Simulation summary

[PBE+D3(BJ)] hexagonal Ta3SeI7 in P6_3mc, no. 186, pressurized to 2 GPa: wavenumber of the lowest-lying optical phonon at the Brillouin zone centre (negative if imaginary) = 25.11 cm-1